Simulation summary

[r2SCAN] SrPd₃In₂ (space group P6/mmm), (112̄0) surface: surface energy = 1.1 J/m²
[HSE06+D3] CuAuInAlSe₄ (space group I4̄): formation energy = -0.5 eV per atom